{"formula": "HfNi6Si4", "sg": "P-6m2, no. 187", "xc": "r2SCAN", "mean Bader charge on hafnium atoms [e]": 1.76, "mean Bader charge on nickel atoms [e]": -0.46, "mean Bader charge on silicon atoms [e]": 0.25}
{"formula": "AlAu5Sr2", "sg": "I4mm, no. 107", "xc": "r2SCAN", "mean Bader charge on strontium atoms [e]": 1.48, "mean Bader charge on gold atoms [e]": -0.99, "mean Bader charge on aluminum atoms [e]": 1.97}
{"formula": "BaCaGe2Ni3", "sg": "Pmma, no. 51", "xc": "r2SCAN", "mean Bader charge on barium atoms [e]": 1.15, "mean Bader charge on calcium atoms [e]": 1.33, "mean Bader charge on nickel atoms [e]": -0.39, "mean Bader charge on germanium atoms [e]": -0.66}
{"formula": "Al3LaRh2", "sg": "P6/mmm, no. 191", "xc": "r2SCAN", "mean Bader charge on lanthanum atoms [e]": 1.41, "mean Bader charge on rhodium atoms [e]": -2.55, "mean Bader charge on aluminum atoms [e]": 1.23}
{"formula": "Mg2PdBi", "sg": "Pmma", "xc": "r2SCAN", "mean Bader charge on magnesium atoms [e]": 1.51, "mean Bader charge on palladium atoms [e]": -2.14, "mean Bader charge on bismuth atoms [e]": -0.88}
{"formula": "dipotassium peroxide", "sg": "Cmce, no. 64", "xc": "r2SCAN", "mean Bader charge on potassium atoms [e]": 0.82, "mean Bader charge on oxygen atoms [e]": -0.82}
{"formula": "Mn8Nb3Zn", "sg": "Cm, no. 8", "xc": "r2SCAN", "mean Bader charge on niobium atoms [e]": 0.68, "mean Bader charge on manganese atoms [e]": -0.24, "mean Bader charge on zinc atoms [e]": -0.10}
{"formula": "NdPt2B", "sg": "P6222", "xc": "r2SCAN", "mean Bader charge on neodymium atoms [e]": 1.72, "mean Bader charge on platinum atoms [e]": -0.98, "mean Bader charge on boron atoms [e]": 0.24}
{"formula": "GaNiPdZn", "sg": "P4mm, no. 99", "xc": "r2SCAN", "mean Bader charge on nickel atoms [e]": -0.30, "mean Bader charge on palladium atoms [e]": -0.52, "mean Bader charge on zinc atoms [e]": 0.35, "mean Bader charge on gallium atoms [e]": 0.47}
{"formula": "AsGaO6Yb2", "sg": "C2/m, no. 12", "xc": "r2SCAN", "mean Bader charge on ytterbium atoms [e]": 1.84, "mean Bader charge on gallium atoms [e]": 1.94, "mean Bader charge on arsenic atoms [e]": 2.41, "mean Bader charge on oxygen atoms [e]": -1.34}
{"formula": "CaCu2Ga4Pd", "sg": "R-3m, no. 166", "xc": "r2SCAN", "mean Bader charge on calcium atoms [e]": 1.40, "mean Bader charge on palladium atoms [e]": -0.64, "mean Bader charge on copper atoms [e]": -0.27, "mean Bader charge on gallium atoms [e]": -0.05}
{"formula": "Li2HgGeO4", "sg": "I-42m", "xc": "r2SCAN", "mean Bader charge on lithium atoms [e]": 0.90, "mean Bader charge on mercury atoms [e]": 0.99, "mean Bader charge on germanium atoms [e]": 2.41, "mean Bader charge on oxygen atoms [e]": -1.30}
{"formula": "Y4PtAsS2", "sg": "P2/m", "xc": "r2SCAN", "mean Bader charge on yttrium atoms [e]": 1.80, "mean Bader charge on platinum atoms [e]": -2.14, "mean Bader charge on arsenic atoms [e]": -1.90, "mean Bader charge on sulfur atoms [e]": -1.59}
{"formula": "CuMn10N8", "sg": "C2/m, no. 12", "xc": "r2SCAN", "mean Bader charge on copper atoms [e]": 0.46, "mean Bader charge on manganese atoms [e]": 1.21, "mean Bader charge on nitrogen atoms [e]": -1.57}
{"formula": "CuSe2SnTeY", "sg": "Cmcm, no. 63", "xc": "r2SCAN+rVV10", "mean Bader charge on yttrium atoms [e]": 1.89, "mean Bader charge on copper atoms [e]": 0.19, "mean Bader charge on tin atoms [e]": 0.95, "mean Bader charge on tellurium atoms [e]": -0.90, "mean Bader charge on selenium atoms [e]": -1.07}
{"formula": "Co2NTi6", "sg": "P21/c, no. 14", "xc": "r2SCAN", "mean Bader charge on titanium atoms [e]": 1.10, "mean Bader charge on cobalt atoms [e]": -2.35, "mean Bader charge on nitrogen atoms [e]": -1.91}
{"formula": "Ca2Sn6Zn3", "sg": "Cmcm, no. 63", "xc": "r2SCAN", "mean Bader charge on calcium atoms [e]": 1.39, "mean Bader charge on zinc atoms [e]": -0.13, "mean Bader charge on tin atoms [e]": -0.40}
{"formula": "Pd14VZn", "sg": "P4/mmm, no. 123", "xc": "r2SCAN", "mean Bader charge on vanadium atoms [e]": 1.31, "mean Bader charge on palladium atoms [e]": -0.14, "mean Bader charge on zinc atoms [e]": 0.60}
{"formula": "InNb2Ti", "sg": "P4/mmm, no. 123", "xc": "r2SCAN", "mean Bader charge on titanium atoms [e]": 1.03, "mean Bader charge on niobium atoms [e]": -0.01, "mean Bader charge on indium atoms [e]": -1.00}
{"formula": "CaPt2Si", "sg": "Pnma", "xc": "r2SCAN", "mean Bader charge on calcium atoms [e]": 1.41, "mean Bader charge on platinum atoms [e]": -1.08, "mean Bader charge on silicon atoms [e]": 0.75}
{"formula": "MnGe", "sg": "C2/m", "xc": "r2SCAN", "mean Bader charge on manganese atoms [e]": 0.63, "mean Bader charge on germanium atoms [e]": -0.63}
{"formula": "Ca2B8O13(OH)2", "sg": "P-1", "xc": "r2SCAN", "mean Bader charge on calcium atoms [e]": 1.68, "mean Bader charge on hydrogen atoms [e]": 0.61, "mean Bader charge on boron atoms [e]": 2.44, "mean Bader charge on oxygen atoms [e]": -1.61}
{"formula": "F6InKMn", "sg": "P-31c, no. 163", "xc": "r2SCAN+U", "mean Bader charge on potassium atoms [e]": 0.92, "mean Bader charge on manganese atoms [e]": 1.65, "mean Bader charge on indium atoms [e]": 2.18, "mean Bader charge on fluorine atoms [e]": -0.79}
{"formula": "C5H9NO4", "sg": "Ibam, no. 72", "xc": "r2SCAN+rVV10", "mean Bader charge on carbon atoms [e]": 0.65, "mean Bader charge on hydrogen atoms [e]": 0.34, "mean Bader charge on oxygen atoms [e]": -1.27, "mean Bader charge on nitrogen atoms [e]": -1.18}